r2SCAN+rVV10 run on HfScIr2 (P4/mmm) finished: density of states within about 0.4 eV of the Fermi level = 0.663 states/eV per atom, energy relative to the Fm-3m order = 4.802 meV/atom
SCAN run on Al1 As1 Ga1 N1 (Pmm2), Pmm2-type order, 67% pairs of dissimilar atoms finished: density of states within about 0.4 eV of the Fermi level = 0.117 states/eV per atom
HSE06 hybrid DFT run on Co2 Lu2 Mg3 Y2 (C2/m), C2/m-type order, 75% pairs of dissimilar atoms finished: density of states within about 0.4 eV of the Fermi level = 0.578 states/eV per atom
r2SCAN meta-GGA run on F9 Fe1 Ti2 (P-3m1) finished: density of states within about 0.4 eV of the Fermi level = 0.502 states/eV per atom, spin polarisation near the Fermi level = 1.41 %, largest spin moment on one atom = 3.741 μB
SG4 run on In7 Pt4 Rh2 Sn1 (Pm) finished: density of states within about 0.4 eV of the Fermi level = 0.500 states/eV per atom
SCAN+rVV10 run on Sn (Cmcm) finished: density of states within about 0.4 eV of the Fermi level = 0.099 states/eV per atom
MS-PBEl run on Y3Li4Ge4 (Immm), on the lattice of Y3Cu4Ge4 finished: density of states within about 0.4 eV of the Fermi level = 0.225 states/eV per atom
r2SCAN meta-GGA run on C2 U1 V1 (Pnma), +2.25% axial strain along [001] at fixed cross-section finished: density of states within about 0.4 eV of the Fermi level = 0.956 states/eV per atom, energy relative to the unstrained cell = 8.224 meV/atom, uniaxial stress, positive in tension = 9.833 GPa
HSE06 hybrid DFT run on Hf4 S1 Te1 (Pmma) finished: density of states within about 0.4 eV of the Fermi level = 0.360 states/eV per atom
r2SCAN meta-GGA run on Mn2IrCo2PdAl2 (Imma) finished: density of states within about 0.4 eV of the Fermi level = 0.382 states/eV per atom, spin polarisation near the Fermi level = 24.41 %, largest spin moment on one atom = 3.531 μB
r2SCAN meta-GGA run on ZrMnPt2 (Pmmm) (remark: not the ground state) finished: density of states within about 0.4 eV of the Fermi level = 0.725 states/eV per atom, largest spin moment on one atom = 3.489 μB
DFT (PBEsol) run on magnetite (Fe3O4) (Fd-3m) finished: density of states within about 0.4 eV of the Fermi level = 0.507 states/eV per atom, spin polarisation near the Fermi level = -67.16 %, largest spin moment on one atom = 3.480 μB [expt.: ordered moment 3.82 μB (single crystal, for Fe, 298 K, A (tetrahedral) site, 1.2% Ti, room temperature uncertain)]
r2SCAN meta-GGA run on As1 Ge1 La4 Se2 (P2/m) finished: density of states within about 0.4 eV of the Fermi level = 0.307 states/eV per atom
DFT (PBEsol) run on Al1 Ce1 Mg3 Ni1 (Cmcm) finished: density of states within about 0.4 eV of the Fermi level = 1.871 states/eV per atom, spin polarisation near the Fermi level = 39.63 %, largest spin moment on one atom = 0.600 μB
HSE06 hybrid DFT run on MnPd5 (Amm2) finished: density of states within about 0.4 eV of the Fermi level = 0.740 states/eV per atom, spin polarisation near the Fermi level = -20.41 %, largest spin moment on one atom = 4.479 μB
r2SCAN meta-GGA run on Cr1 La1 O4 (I4_1/a) finished: density of states within about 0.4 eV of the Fermi level = 0.289 states/eV per atom, spin polarisation near the Fermi level = 99.98 %, largest spin moment on one atom = 0.979 μB
WC run on Ba5 In8 La2 Sr1 (I4/mmm) finished: density of states within about 0.4 eV of the Fermi level = 0.728 states/eV per atom
DFT-LDA run on RbAgF3 (I4/mcm) finished: density of states within about 0.4 eV of the Fermi level = 0.266 states/eV per atom
HSE06 hybrid DFT run on AgPtB (P-3m1), -3% uniaxial strain along [11-20] (remark: doubtful: the cells may differ in a second way, such as a distortion that only some of them made, so their differences needn't come from the stated change) finished: density of states within about 0.4 eV of the Fermi level = 0.307 states/eV per atom
DFT (PBEsol) run on C6 Hf1 Si4 Ta1 (Cm) finished: density of states within about 0.4 eV of the Fermi level = 0.271 states/eV per atom
DFT (PBEsol) run on Co1 Pt2 (Immm), uudd state finished: density of states within about 0.4 eV of the Fermi level = 1.470 states/eV per atom, largest spin moment on one atom = 1.772 μB
r2SCAN meta-GGA run on ScCu2Zn (P4/mmm), P4/mmm order with 67% unlike pairs finished: density of states within about 0.4 eV of the Fermi level = 0.638 states/eV per atom, energy relative to the Fm-3m order = 160.8 meV/atom
rev-vdW-DF2 run on Ag8 In3 Sn1 (R3m) finished: density of states within about 0.4 eV of the Fermi level = 0.350 states/eV per atom
DFT (PBEsol) run on Mo2ZnO4 (Fd-3m), -1.5% uniaxial strain along [110] finished: density of states within about 0.4 eV of the Fermi level = 0.491 states/eV per atom, energy relative to the unstrained cell = 0.857 meV/atom, uniaxial stress, positive in tension = -1.612 GPa